First-principles data

CuNd2O4 in No. 139, (100)-oriented surface, 3.9 Å film by PBEsol => surface formation energy 1.1 J/m2
ferroelectric LiNbO3 in R3c, (11-20) surface, 7.7 Å film by LDA (remark: doubtful: it includes the strain energy of another functional's geometry) => surface formation energy 1.6 J/m2
AsIn3Sb2 in No. 164, (10-10)-oriented surface, 7.1 Å film by PBEsol => surface formation energy 0.5 J/m2
PbSnSeTe in R3m, (11-20) surface, 4.4 Å film by PBEsol => surface formation energy 0.3 J/m2
ZrTiNbN3 in P3m1, (11-20) surface, 9.3 Å film by PBEsol => surface formation energy 2.6 J/m2
Ta3MoCo2 in Fmm2, (110) surface, 4.3 Å film by PBE => surface formation energy 2.7 J/m2
half-Heusler PdSbSc in No. 216, (110)-oriented surface, 6.7 Å film by r2SCAN => surface formation energy 1.3 J/m2
rock-salt AgCl in Fm-3m, (001) surface, 10.9 Å film by r2SCAN => surface formation energy 0.2 J/m2